Calculated properties

| compound | space group | method | remark | formation energy [eV per atom] |
|---|---|---|---|---|
| Zr3RuPd2Al3 | P-62m | LAK | doubtful: it includes the strain energy of another functional's geometry | -0.69 |
| TaW3Mo2 | Cmm2 | HSE | - | -0.04 |
| KCuTe | Cmcm | AM05 | - | -0.44 |
| SnGePb | P3m1 | LDA | - | 0.20 |
| Mn4GaC | I422 | GGA-PBEsol | not the ground state; doubtful | 0.37 |
| In2Ga2Te3Se3 | Cm | rVV10 | - | -0.35 |
| Mo3Cu | P2/m | HSE | doubtful: it includes the strain energy of another functional's geometry | 0.28 |
| Sr2BaCd | P4mm | GGA-PBEsol | - | -0.16 |
| BaCu3In | I4mm | PET-MAD-S 1.6 (machine-learned potential) | - | -0.05 |
| Zr2NbC3 | I4/mmm | r²SCAN+rVV10 | - | -0.95 |
| Mg4Zn3Ga | P4/mmm | HSE | - | -0.06 |
| AgZnAlSe3 | Cm | r²SCAN+D3(BJ) | - | -0.73 |
| Al4BN5 | R3m | GGA-PBEsol | - | -1.23 |
| CdZn4STe4 | Imm2 | LDA | doubtful: it includes the strain energy of another functional's geometry | -0.47 |
| TaIrGa5 | P4/mmm | HSE | - | -0.26 |
| MgHgSeTe | R3m | BEEF-vdW | - | -0.57 |